Crystal & System & Functional & Remark & Result \\
\hline
a bilayer of H-WSeTe (Te-W-Se from the bottom) on H-WSeTe (Se-W-Te from the bottom) in AbA CbC stacking & sites lettered from the bottom, anions in capitals & optB86b-vdW & not checked against measurements; sensitive to the choice of valence shells & ΔE relative to AbA BaB stacking 51.92 meV per unit cell; vertical distance between the nearest atomic planes of adjacent layers 3.762 Å \\
bilayer of H-WSTe (Te-W-S from the bottom) on H-WSTe (S-W-Te from the bottom) midway between AbA BaB and AbA CbC stacking & stacking sequence read from the bottom up, capital letters denote anions & HSE06-D3(BJ) on r2SCAN+rVV10 geometries & not checked against measurements; sensitive to the layer spacing, which this method didn't relax & ΔE relative to AbA BaB stacking 76.67 meV per unit cell \\